DFT results

Q: What does HISS+SOC give for TaRh2Zn (space group I4/mmm)?
A: The density of electronic states g(E) within roughly 0.2 eV on either side of the Fermi level is 0.237 states/eV per atom and the mean magnitude of the group velocity on the Fermi surface is 8.250 10⁵ m/s.

Q: What does vdW-DF-cx give for a (001)-oriented surface of CoNi5 (space group P2/m) (film thickness 12.0 Å)?
A: The density of electronic states g(E) within roughly 0.2 eV on either side of the Fermi level is 1.433 states/eV per atom, the spin polarisation of the electronic states near the Fermi level is -76.45 % and the largest local magnetic moment (spin contribution) is 1.708 μB.

Task: estimate the N12 result for a (010)-oriented surface of CaMgNi2In4 (space group Amm2) (film thickness 4.2 Å).
Answer: density of electronic states g(E) within roughly 0.2 eV on either side of the Fermi level 0.614 states/eV per atom

Q: What does PBEsol give for a (110)-oriented surface of Co (space group Fm-3m) (film thickness 3.7 Å)?
A: The density of electronic states g(E) within roughly 0.2 eV on either side of the Fermi level is 1.560 states/eV per atom, the spin polarisation of the electronic states near the Fermi level is -80.36 % and the largest local magnetic moment (spin contribution) is 1.864 μB.

Q: What does PBEsol give for a (100)-oriented surface of Zr2TaSi2 (space group P4/mbm) (film thickness 10.2 Å)?
A: The density of electronic states g(E) within roughly 0.2 eV on either side of the Fermi level is 0.887 states/eV per atom.

Task: estimate the r²SCAN+SOC result for the (110) surface of Zr4PtCu (space group P4/mmm) (9.3 Å film).
Answer: density of electronic states g(E) within roughly 0.2 eV on either side of the Fermi level 0.948 states/eV per atom

Q: What does PBEsol give for a (111)-oriented surface of Zr6In2N (space group Fm-3m) (film thickness 5.1 Å) (remark: doubtful)?
A: The density of electronic states g(E) within roughly 0.2 eV on either side of the Fermi level is 1.374 states/eV per atom.

Task: estimate the r2SCAN result for Ir2Rh (space group P4/mmm).
Answer: density of electronic states g(E) within roughly 0.2 eV on either side of the Fermi level 1.014 states/eV per atom

Task: estimate the OFR2 result for the (110) surface of Ti5Se4 (space group I4/m) (20.3 Å film).
Answer: density of electronic states g(E) within roughly 0.2 eV on either side of the Fermi level 0.709 states/eV per atom

Q: What does SG4 give for a (100)-oriented surface of ZrMo4 (space group I4/m) (film thickness 7.2 Å)?
A: The density of electronic states g(E) within roughly 0.2 eV on either side of the Fermi level is 0.909 states/eV per atom.

Task: estimate the HSE06 result for a (001)-oriented surface of IrB2 (space group Pmmn) (film thickness 8.0 Å).
Answer: density of electronic states g(E) within roughly 0.2 eV on either side of the Fermi level 0.261 states/eV per atom

Q: What does PBEsol give for IrNiCuAl (space group F-43m)?
A: The density of electronic states g(E) within roughly 0.2 eV on either side of the Fermi level is 0.483 states/eV per atom, the mean magnitude of the group velocity on the Fermi surface is 4.217 10⁵ m/s, the arithmetic mean of the Voigt and Reuss shear moduli is 67.80 GPa, the Hill-averaged Young's modulus is 184.2 GPa, the single-crystal elastic constant C11 is 250.7 GPa and the single-crystal elastic constant C12 is 200.5 GPa.

Task: estimate the rMS-RPBEl result for the (10-10) surface of Mg5Bi (space group P-62m) (14.4 Å film).
Answer: density of electronic states g(E) within roughly 0.2 eV on either side of the Fermi level 0.532 states/eV per atom

Task: estimate the r²SCAN+SOC result for the (100) surface of CaGa3Al (space group I4mm) (10.8 Å film).
Answer: density of electronic states g(E) within roughly 0.2 eV on either side of the Fermi level 0.320 states/eV per atom

Task: estimate the r2SCAN result for a (010)-oriented surface of La2PtSn2 (space group C2/m) (film thickness 9.3 Å).
Answer: density of electronic states g(E) within roughly 0.2 eV on either side of the Fermi level 0.838 states/eV per atom

Q: What does MS-PBEl give for a sheet of TaWS4 (space group Pmmn) (3 layers)?
A: The density of electronic states g(E) within roughly 0.2 eV on either side of the Fermi level is 0.380 states/eV per atom.

Q: What does HSE06 give for a (101)-oriented surface of Nb5W4Al (space group P4/mmm) (film thickness 9.5 Å)?
A: The density of electronic states g(E) within roughly 0.2 eV on either side of the Fermi level is 0.602 states/eV per atom.

Q: What does MS0 give for HfNb2Si2 (space group P4/mbm)?
A: The density of electronic states g(E) within roughly 0.2 eV on either side of the Fermi level is 0.216 states/eV per atom.

Task: estimate the r2SCAN result for the (11-20) surface of MnFe3Ni (space group R3m) (8.5 Å film).
Answer: density of electronic states g(E) within roughly 0.2 eV on either side of the Fermi level 0.794 states/eV per atom, spin polarisation of the electronic states near the Fermi level -46.70 % and largest local magnetic moment (spin contribution) 3.888 μB

Q: What does rMS-RPBEl give for TaPt2 (space group I4/mmm)?
A: The density of electronic states g(E) within roughly 0.2 eV on either side of the Fermi level is 0.398 states/eV per atom and the mean magnitude of the group velocity on the Fermi surface is 5.205 10⁵ m/s.

Task: estimate the AM05 result for a (010)-oriented surface of La5FeAg2 (space group Pbam) (film thickness 18.3 Å).
Answer: density of electronic states g(E) within roughly 0.2 eV on either side of the Fermi level 1.098 states/eV per atom

Task: estimate the r2SCAN result for a (110)-oriented surface of Hf2RuZn (space group P4/mmm) (film thickness 11.4 Å).
Answer: density of electronic states g(E) within roughly 0.2 eV on either side of the Fermi level 0.471 states/eV per atom

Q: What does rev-vdW-DF2 give for a (0001)-oriented surface of TiTa6Nb2 (space group P-3m1) (film thickness 17.0 Å)?
A: The density of electronic states g(E) within roughly 0.2 eV on either side of the Fermi level is 1.523 states/eV per atom.

Q: What does r2SCAN give for V8W (space group I4/mmm)?
A: The density of electronic states g(E) within roughly 0.2 eV on either side of the Fermi level is 1.478 states/eV per atom.

Q: What does PBEsol give for a (110)-oriented surface of Mg2Zn3Ga4 (space group Fmmm) (film thickness 4.4 Å) (remark: doubtful: the cells may differ in a second way, such as a distortion that only some of them made, so their differences needn't come from the stated change)?
A: The density of electronic states g(E) within roughly 0.2 eV on either side of the Fermi level is 0.333 states/eV per atom.

Q: What does vdW-DF-cx give for Sc3Ir2Ni (space group P4/mmm)?
A: The density of electronic states g(E) within roughly 0.2 eV on either side of the Fermi level is 0.434 states/eV per atom.

Task: estimate the optB88-vdW result for a (101) film of MgTi2Ir2 (thickness ≈ 11 Å, indices referred to the ordered cell, Co substituted for the outermost Ir).
Answer: density of electronic states g(E) within roughly 0.2 eV on either side of the Fermi level 0.812 states/eV per atom

Task: estimate the r²SCAN+D3(BJ)+SOC result for a (110)-oriented surface of SrCaAuAl (space group Amm2) (film thickness 9.4 Å).
Answer: density of electronic states g(E) within roughly 0.2 eV on either side of the Fermi level 0.723 states/eV per atom

Task: estimate the r²SCAN+rVV10 result for a (100)-oriented surface of Ca2AgCu2 (space group C2/c) (film thickness 14.2 Å).
Answer: density of electronic states g(E) within roughly 0.2 eV on either side of the Fermi level 0.457 states/eV per atom

Q: What does LDA give for a (100)-oriented surface of SrPdSb (space group I4_1md) (film thickness 6.7 Å) (remark: doubtful)?
A: The density of electronic states g(E) within roughly 0.2 eV on either side of the Fermi level is 0.705 states/eV per atom.

Q: What does r2SCAN give for a (001) film of Zr2ZnC (thickness ≈ 9 Å, indices referred to the ordered cell, Cd substituted for the outermost Zn)?
A: The density of electronic states g(E) within roughly 0.2 eV on either side of the Fermi level is 0.482 states/eV per atom.

Task: estimate the PBEsol+D3(BJ) result for InSn3Bi (space group P2_1/m).
Answer: density of electronic states g(E) within roughly 0.2 eV on either side of the Fermi level 0.522 states/eV per atom